Simulation summary

With transition-state theory on PBEsol with r2SCAN+rVV10's prefactor, we obtain for a single Pd adatom at a densely packed step edge of Al(100) (remark: the same calculation in r2SCAN+rVV10 missed its lab check on barriers) a terrace hopping rate per path at 25 °C of 5.3e-09 s⁻¹, a terrace hopping rate per path at 100 °C of 7.9e-05 s⁻¹, a terrace hopping rate per path at 250 °C of 4.6 s⁻¹ and a terrace hopping rate per path at 400 °C of 2000 s⁻¹.
Calculations on a single Rh adatom at an A step (with a square microfacet) of Ag(111) with transition-state theory on RPBE with r2SCAN+rVV10's prefactor (remark: the same calculation in r2SCAN+rVV10 missed its lab check on barriers; the adatom is metastable, as it's lower once it enters or rearranges the surface) yield a terrace hopping rate per path at 25 °C of 2.9e+10 s⁻¹ and a terrace hopping rate per path at 100 °C of 6.3e+10 s⁻¹.
With transition-state theory on RPBE with PBEsol's prefactor, we obtain for an isolated Ti adatom at the B-type step (triangular microfacet) on Pd(111) (remark: the same calculation in r2SCAN+rVV10 missed its lab check on barriers; the adatom is metastable, as it's lower once it enters or rearranges the surface; the slab's magnetism may be an artefact; only a scale, as the barrier is under 3 kT) a terrace hopping rate per path at 25 °C of 2.2e+11 s⁻¹, a terrace hopping rate per path at 100 °C of 4e+11 s⁻¹, a terrace hopping rate per path at 250 °C of 7.7e+11 s⁻¹ and a terrace hopping rate per path at 400 °C of 1.1e+12 s⁻¹.
Calculations on a single Mg adatom at a B step (with a triangular microfacet) of Ti(0001) with transition-state theory on RPBE with PBEsol's prefactor (remark: the same calculation in r2SCAN+rVV10 missed its lab check on barriers; only a scale, as the barrier is under 3 kT) yield a terrace hopping rate per path at 100 °C of 2.5e+11 s⁻¹, a terrace hopping rate per path at 250 °C of 4.9e+11 s⁻¹ and a terrace hopping rate per path at 400 °C of 7.2e+11 s⁻¹.
With transition-state theory on PBEsol with r2SCAN+rVV10's prefactor, we obtain for a single Sb adatom at an A step (with a square microfacet) of Os(0001) (remark: the same calculation in r2SCAN+rVV10 missed its lab check on barriers) a terrace hopping rate per path at 25 °C of 3e+08 s⁻¹, a terrace hopping rate per path at 100 °C of 1.7e+09 s⁻¹, a terrace hopping rate per path at 250 °C of 1.3e+10 s⁻¹ and a terrace hopping rate per path at 400 °C of 4e+10 s⁻¹.
Calculations on a single Ni adatom at a close-packed step of Ni(100) with transition-state theory on RPBE (remark: the same calculation in r2SCAN+rVV10 missed its lab check on barriers) yield a terrace hopping rate per path at 25 °C of 3.1 s⁻¹, a terrace hopping rate per path at 100 °C of 830 s⁻¹, a terrace hopping rate per path at 250 °C of 480000 s⁻¹ and a terrace hopping rate per path at 400 °C of 1.6e+07 s⁻¹.
With transition-state theory on RPBE with PBEsol's prefactor, we obtain for an isolated Sb adatom at the B-type step (triangular microfacet) on Rh(111) (remark: the same calculation in r2SCAN+rVV10 missed its lab check on barriers) a terrace hopping rate per path at 25 °C of 3.3e+08 s⁻¹, a terrace hopping rate per path at 100 °C of 1.9e+09 s⁻¹, a terrace hopping rate per path at 250 °C of 1.4e+10 s⁻¹ and a terrace hopping rate per path at 400 °C of 4.3e+10 s⁻¹.
Calculations on a single Zn adatom at a B step (with a triangular microfacet) of Ir(111) with transition-state theory on RPBE with r2SCAN+rVV10's prefactor (remark: the same calculation in r2SCAN+rVV10 missed its lab check on barriers; only a scale, as the barrier is under 3 kT) yield a terrace hopping rate per path at 250 °C of 1.5e+11 s⁻¹ and a terrace hopping rate per path at 400 °C of 2.8e+11 s⁻¹.
With transition-state theory on PBEsol with r2SCAN+rVV10's prefactor, we obtain for a single Pt adatom at an A step (with a square microfacet) of Au(111) (remark: the same calculation in r2SCAN+rVV10 missed its lab check on barriers) a terrace hopping rate per path at 25 °C of 2e+09 s⁻¹, a terrace hopping rate per path at 100 °C of 7.6e+09 s⁻¹ and a terrace hopping rate per path at 250 °C of 3.5e+10 s⁻¹.
Calculations on a single Bi adatom at a B step (with a triangular microfacet) of Ru(0001) with transition-state theory on PBEsol (remark: the same calculation in r2SCAN+rVV10 missed its lab check on barriers) yield a terrace hopping rate per path at 25 °C of 1.3e+09 s⁻¹, a terrace hopping rate per path at 100 °C of 5.2e+09 s⁻¹ and a terrace hopping rate per path at 250 °C of 2.5e+10 s⁻¹.
Calculations on a single Mg adatom at a densely packed step edge of V(110) with transition-state theory on r2SCAN+rVV10 with PBEsol's prefactor (remark: this method missed its lab check on barriers; the search for paths was incomplete; a saddle lies slightly off the traced path; the program warned about an electronic state) yield a terrace hopping rate per path at 25 °C of 2.9e+10 s⁻¹ and a terrace hopping rate per path at 100 °C of 6.5e+10 s⁻¹.
With transition-state theory on RPBE with r2SCAN+rVV10's prefactor, we obtain for a single Ni adatom at a close-packed step of Cu(100) (remark: the same calculation in r2SCAN+rVV10 missed its lab check on barriers) a terrace hopping rate per path at 25 °C of 1.8 s⁻¹, a terrace hopping rate per path at 100 °C of 550 s⁻¹, a terrace hopping rate per path at 250 °C of 370000 s⁻¹ and a terrace hopping rate per path at 400 °C of 1.4e+07 s⁻¹.